DFT results

formula	symmetry	case	theory	remark	result
trigonal GeIKO₆	P312, #149	(112̄0) surface, 10.1 Å thick film	r²SCAN+rVV10	-	ionization potential 7.04 eV
tetragonal Cu₃RuY₄	P4/mmm, #123	-	PET-OMat-S (machine-learned potential)	-	formation energy -0.29 eV/atom
hexagonal InN₂SbTi₄	P6̄m2, #187	neutral V_In defect, 32-atom supercell, elemental reference states	PET-OMAD-S (machine-learned potential)	-	formation energy 2.08 eV
BaIr2Sn2	I4/mmm	-	hybrid DFT (HSE06)	doubtful: it includes the strain energy of another functional's geometry	formation energy -0.52 eV/atom
hexagonal LiNaO₂	P6₃/mmc, #194	(112̄0) surface, 6.6 Å thick film	HISS	-	ionization potential 5.35 eV
trigonal Br₆HgRbSc	P312, #149	-	optPBE-vdW	doubtful: it includes the strain energy of another functional's geometry	formation energy -1.56 eV/atom
LiAg2SbS4	I-4	neutral S vacancy, 32-atom cell, from the pure elements	DFT (r2SCAN)	-	formation energy 0.73 eV
rhombohedral Al₃InP₃Sb	R3m, #160	-	optPBE-vdW	-	hole mass (harmonic mean over directions) 0.272 m_e
monoclinic CaSi₆Sr₉	C2/m, #12	Ba_Sr defect (4-fold site), 1 out of 18	vdW-DF	doubtful: it includes the strain energy of another functional's geometry	substitution energy 0.30 eV
tetragonal Au₂BiIn₂Sb	P4̄m2, #115	-	DFT (r2SCAN)	-	lattice constant a 4.815 Å; lattice constant c 6.667 Å
NiCd3	Pm-3m	(111) surface, 7.1 Å film	DFT (PBEsol)	doubtful	density of states within about 0.2 eV of the Fermi level 0.667 states/eV per atom
trigonal La₆RhTe₂	P31m, #157	Y_La defect (14-fold site), 1 out of 18	DFT (r2SCAN)	-	density of states within about 0.4 eV of the Fermi level 1.000 states/eV per atom